DFT results

When Al-doped rutile TiO2 with 2 Al replacing Ti and 1 O vacancy per 16 formula units (lowest arrangement found, (101) film strained 50% of the way to the lattice of SnO2, space group P1) is calculated with HSE06 on r²SCAN+rVV10 geometries (remark: not checked against measurements; the rutile cell can't hold a distortion that may lower it; for one orientation of the dopants), the calculated energy band gap is 3.62 eV.

We ran HSE06 on r²SCAN+rVV10 geometries on monoclinic (P21/c) Hf0.5Zr0.5O2 with La on 6.25% of the cation sites and compensating vacancies on 1.56% of the O sites (clamped to the polar phase's (001) plane at +3% biaxial strain, in its own lowest orientation, one quasi-random Hf15Zr15La2O63 cell) (remark: not checked against measurements) and found that its calculated energy band gap (counting any defect levels) is 5.03 eV.

When monoclinic ZrO2, space group P21/c, doped with magnesium (6.25% of cation sites) and containing 3.12% compensating oxygen vacancies (on a (111) polar-phase template at +2% epitaxial strain, in its own energetically favored orientation, one Zr30Mg2O62 quasirandom configuration) is calculated with HSE06 on r²SCAN+rVV10 geometries (remark: not checked against measurements), the calculated energy band gap (counting any defect levels) is 5.15 eV.

When tetragonal (P42/nmc) HfO2 with In on 6.25% of the cation sites and compensating vacancies on 1.56% of the O sites (clamped to the polar phase's (111) plane at +2% biaxial strain, in its own lowest orientation, one quasi-random Hf30In2O63 cell) is calculated with HSE06 on r²SCAN+rVV10 geometries (remark: not checked against measurements; the tetragonal cell is distorted, and is tetragonal only on average), the calculated energy band gap (counting any defect levels) is 5.35 eV.

We ran LDA on wurtzite-type Al0.75Sc0.25N with yttrium substituted on 16.7% of the cation sites ((0001) film, -1% epitaxial strain, one Al28Sc12Y8N48 SQS supercell) (remark: the same calculation in HSE06 missed its lab check) and found that its calculated energy band gap (counting any defect levels) is 2.92 eV.

When polar orthorhombic (Pca21) ZrO2 with Gd on 3.12% of the cation sites and F on 1.56% of the anion sites (stress-free, one quasi-random Zr31GdO63F cell, uniform polarization reversal with oxygen crossing the cation planes, through Pbcm) is calculated with HSE06 on r²SCAN+rVV10 geometries (remark: 4f levels left out), the calculated energy band gap (at the transition state) is 5.51 eV.

When HfO2 in the polar orthorhombic phase (space group Pca2_1, No. 29) with uncompensated V_O on 3.12% of O sites ((001)-oriented layer strained +2% along both in-plane axes, Hf32O62 cell) is calculated with HSE06 on r²SCAN+rVV10 geometries (remark: not checked against measurements), the calculated energy band gap (counting any defect levels) is 2.09 eV.

When layered hexagonal (held flat) Al0.67Sc0.33N with Ge on 12.5% of the cation sites and compensating vacancies on 4.17% of the cation sites (stress-free, one quasi-random Al24Sc16Ge6N48 cell) is calculated with HSE06 on r²SCAN+rVV10 geometries (remark: this method missed its lab check), the calculated energy band gap (counting any defect levels) is 3.06 eV.